| Compound | Symmetry | Case | Theory | Remark | Result |
|---|---|---|---|---|---|
| the aqueous cleavage of the Ge-Si bond of Ge(OSiH3)2(SiH3)-SiH3 (a cluster model of SiGe under its native oxide) by HF2⁻ | - | 3 further explicit waters, etchant at 1 mol/L, associative path | r2SCAN-D4/SMD//B3LYP-D4 | this method missed its lab check; the change with temperature is unreliable; rough, as its top isn't a saddle; ωB97M-V's barriers for Ge and SiGe are far above those from measured etch rates | per-bond log10 TST rate (rate in s⁻¹) for 1 M etchant at T = 80 °C -9.7 |
| amorphous InGaZnO4 (cooled at 270 K/ps) | - | O atom (bonded to 2 In and 1 Ga at 1.87 to 2.10 Å), defect-free, quenched sample 3 | r2SCAN with semicore states | such values missed their lab check; a learned potential made the glass | ¹⁷O QCC (C_Q) 5.97 MHz |
| non-crystalline In-Zn oxide of metal composition In:Zn = 1:3 | - | In atom (bonded to 6 O; 3.61 Å from the defect) at an O vacancy holding one H (charge -1; as H on metal; the missing O was bonded to 1 In and 3 Zn; nearest metals Zn at 1.5 Å, Zn at 1.7 Å, Zn at 1.8 Å, Zn at 2.6 Å and Zn at 2.9 Å) | HSE06 on r2SCAN geometries | such values missed their lab check, which had only other elements; a learned potential made the glass; metals trap two of the electrons, and in HSE06 such forms are almost never as stable as charge +1 | ¹¹⁵In quadrupolar coupling constant C_Q 149 MHz |
| amorphous Ga2O3 | - | O atom (neighbours Ga at 1.84 Å (which has 4 O), Ga at 1.86 Å (4 O), Ga at 1.91 Å (5 O)), defect-free, quenched sample 1, 1 eV broadening, energy scale calibrated to ZnO's measured peak | r2SCAN with half a core hole | not checked against measurements; a learned potential made the glass | height of the only peak in the O K-edge absorption cross-section 1.45 Mb |
| loss of one H atom from adsorbed HCN to the Cu(111) surface, leaving CN* and H* | - | - | RPBE//rev-vdW-DF2 | not checked against measurements | reaction energy with each species adsorbed separately -0.27 eV |
| pseudomorphic Nb on monolayer WS2 | - | - | r2SCAN+rVV10 | - | minimum principal in-plane strain of the film relative to its bulk bcc (110) plane (tension positive) -3.8 %; maximum principal misfit strain against its own bcc (110) plane (positive in tension) 17.9 %; biaxial strain ε vs. fcc (111) at equal volume per atom (tensile > 0) 8.0 % |
| uncovered Ru(0001) compared with a SiOCH surrogate, methylated amorphous SiO2 carrying 2.8 Si-bound CH3 and 1.4 OH per nm² | - | initial uptake of bis(acetylacetonato)dicarbonylruthenium with no inhibitor, precursor partial pressure 10 Pa | transition-state theory on r2SCAN+rVV10 (no better than guessing on published processes) | this method missed its lab check on sticking probabilities; first steps on ideal surfaces, not a film's selectivity; one patch of a glass that a learned potential made; the limits are for a further step that takes 1 s or no time; the slab may have a lower form; this approach missed its lab check on selectivity; uptake on Ru(0001) may be too high | lower limit of the common logarithm of the Ru(0001)-to-SiOCH uptake-rate ratio at 150 °C 10.5; upper limit of log10 of the uptake rate on Ru(0001) over that on SiOCH at 150 °C 12.1 |
| hexagonal La2O3 | P-3m1 | Mn on La's site, net spin 4 μB at charge 0 and 5 μB at charge -1 | r²SCAN | the carrier changes its orbital on the way; one vibration describes it poorly; the host also self-traps holes; from an extrapolated curve; such barriers missed their lab check, and real ones can be far lower | classical barrier to hole trapping by the defect in charge state -1, from configuration-coordinate curves 0.04 eV; Marcus barrier for valence-band hole capture by the -1 charge state 0.00 eV |
| clean Ru(0001) single-crystal surface | - | ordered monolayer of the thiol C12H26S (R-SH → RS* + ½ H2, R = dodecyl), packing density 3.97 molecules/nm², 1 per supercell | rev-vdW-DF2 | this kind of calculation missed its lab check; such tilts were far too large | inclination of the molecular tails to the surface normal 46 ° |
| Rh_2 on TiN(111) whose next N layer is fully replaced by NH | - | most stable configuration found, no reaction with the surface | GGA-PBEsol | the same calculation in r2SCAN+rVV10 missed its lab check; rests on an intact structure that is metastable against reacting with the surface; an idealized termination; the flat form isn't level | binding energy per atom relative to isolated adatoms (positive = bound) -0.10 eV; adatom detachment energy (one atom, final state an isolated adatom) -0.20 eV; E_f/atom, referenced to the bulk metal 3.14 eV; binding energy per atom relative to free atoms (positive = bound) 3.54 eV |
| the gas-phase dissociative ionization e⁻ + Bi(SiH3) → Bi + SiH3⁺ + 2 e⁻ | - | - | ωB97M-V//ωB97X-D3(BJ) | not checked against measurements | thermodynamic energy threshold E_thr at 0 K 10.04 eV |
| gaseous RuCl(CO)⁻ | - | triplet, anion of: carbonylchlororuthenium | ωB97M-V//ωB97X-D3(BJ) | the singlet is spin-contaminated, so the true gap is probably about twice this | E_el(S = 0) − E_el(S = 1) 0.31 eV |
| uncovered (111) face of rhodium | - | S atom (bonded to 3 Rh of the surface) of adsorbed atomic S, adsorbed at an areal density of 1.01/nm² | RPBE ΔSCF on r2SCAN+rVV10 geometries | - | S 2p3/2 binding energy (referenced to the Fermi level, calibrated to one measured line) 161.67 eV |
| cobalt at the coincidence-lattice interface of iridium (111) with the nitrogen-terminated (111) face of TiN | - | Γ = 1/1.02 atoms/nm², 16:13 interface supercell, twisted by 13.9°, TiN lattice strained 0.8% and 0.8% | r²SCAN | this method missed its lab check; an idealized interface, with no sites tried inside the TiN | change in ideal work of separation per segregant atom, Rice-Wang thermodynamic model, segregant on the TiN fracture surface (negative if embrittling) 0.10 eV; change in Griffith work of interfacial separation due to the solute, per unit area, solute on the TiN free surface after cleavage 0.02 J m⁻² |
| low-cristobalite SiO2 (101) facet terminated by single silanols at 4.9/nm² | - | N atom (in C8H26N4Zr; bonded to H, 2 C and Zr; donating an H bond to O) of reacted Zr(NMe2)4 (turned into C8H26N4Zr (with H2 from the slab, on O)), adsorbed at an areal density of 0.61/nm² | r2SCAN ΔSCF on r2SCAN+rVV10 geometries | not checked against measurements; other products may be lower | N 1s core-level shift relative to N bonded to 2 C and Zr in gas-phase Zr(NMe2)4 1.78 eV; initial-state ΔBE of N 1s (reference: N bonded to 2 C and Zr in Zr(NMe2)4 vapor) 1.93 eV; final-state (screening) part of the N 1s shift (relative to N bonded to 2 C and Zr in gaseous Zr(NMe2)4) -0.15 eV |
| reaction Ti(N(CH3)2)3Cp(g) + 1/2 [Al(N(CH3)2)3]2(g) + 15/2 H2(g) → TiAl(s) + 3 HN(CH3)2(g) + 3 CH3NCH2(g) + 5 CH4(g) | - | - | ωB97M-V with measured sublimation enthalpies and rev-vdW-DF2's formation energy of the solid | this method missed its lab check | heat of reaction at 298 K (ΔH) 0.57 eV |